crystal, space group, functional, remark, net magnetization [Bohr magnetons per atom]
IrCo2, Cmcm, r2SCAN+rVV10, -, 1.51
fingerite (V6Cu11O26), -, r2SCAN+U+rVV10, the magnetic order is undecided, 0.02
AlB2-type Ga2Ba, -, r2SCAN meta-GGA, -, 0.00
AgPrGe, P63mc, r2SCAN meta-GGA, 4f moments left out, 0.00
Hf4NbC5, I4/mmm, r2SCAN meta-GGA, -, 0.00
SrLaNi8B2, P6/mmm, r2SCAN meta-GGA, -, 0.00
SnSb2Te4, R-3m, HSE06+D3, -, 0.00
Sc5Ge2Te2, Cmce, r2SCAN+rVV10, the magnetic order is undecided, 0.22
yttrium molybdate (Y2Mo3O12), Pba2, r2SCAN+U, -, 0.00
La2SiO4Se, Pbcm, r2SCAN meta-GGA, -, 0.00
Heusler SnNi2Sc, -, r2SCAN meta-GGA, -, 0.00
Fe10OF19, Amm2, r2SCAN+U+rVV10, -, 0.03